Calculated properties

| formula | system | method | remark | core-level Si 2p binding-energy shift (relative to the mean line inside the Si) [eV] |
|---|---|---|---|---|
| SiO2/Si(110) (model 2) | Si atom (bonded to 4 O at 1.60 to 1.62 Å; 4.6 Å into the amorphous SiO2 from the interface) in a stack | HSE06 ΔSCF | atoms' shifts narrowly missed their lab check; one small model of the interface; the frozen core made Si's shifts 12% too large in test molecules; includes this model's interface dipole | 3.98 |